Simulation summary

Crystal, Space group, Case, measured, Theory, Remark, Result
hcp Ti, -, tungsten–vacancy pair moving on the titanium sublattice, "Ti (β, Im-3m): activation energy of diffusion 1.9037 eV (for W, below about 1200 C, radioactive tracer)", DFT (r2SCAN), -, energy barrier for migration within the (0 0 1) plane 0.62 eV; max. ETS over solute jumps 0.62 eV; upper bound on the 3D migration barrier 0.66 eV; activation energy for diffusion 2.81 eV; energy of vacancy formation 2.34 eV; impurity-vacancy binding energy (positive for attraction) 0.16 eV
Th3P4-type Zr₃N₄, -, Nᵢ, -, hybrid DFT (HSE06), -, transition level (+/−) above Ev 0.67 eV; transition level (+/−) below Ec 0.90 eV
Mg₂Cd₃TeS₄(1110) slab, I4̄m2, "CdS-terminated, with Mg beneath, from the bulk band edges", -, r²SCAN+rVV10, -, E_vac − E_CBM 4.15 eV
Sr₂GaGeN, P2₁/m, "La_Sr, 2e site (0.2, 0.25, 0.97)", -, hybrid DFT (HSE06), -, donor level (+/0) above Ev 0.47 eV; donor level (+/0) below Ec 0.02 eV
YBO₂Se, Cmc2₁, "V_B, in the growth environment that most promotes this defect", -, r²SCAN with HSE06 band edges, further charges may be stable, E_form at the VBM (q = +1) 4.04 eV; E_form at the VBM (q = 0) 5.01 eV; E_form at the VBM (q = -1) 5.47 eV; E_form at the VBM (q = -2) 7.49 eV; E_form at the VBM (q = -3) 9.34 eV
ThRhSn(101̄0) slab, P6̄2m, "ThRhSn-terminated, with Sn beneath", -, DFT (r2SCAN), -, E_vac − EF 3.64 eV
Cd₃SeS₂, Fdd2, "N_S, position 8a, x/a = 0, y/b = 0, z/c = 0.63", -, hybrid DFT (HSE06), -, triple donor level (3+/2+) above Ev 0.04 eV; triple donor level (3+/2+) below Ec 1.86 eV; acceptor level (0/−) above Ev 0.46 eV; acceptor level (0/−) below Ec 1.44 eV
Y₂NiCu(0 1 1) slab, Amm2, "Y-terminated, with Cu beneath", -, DFT (r2SCAN), -, E_vac − EF 2.60 eV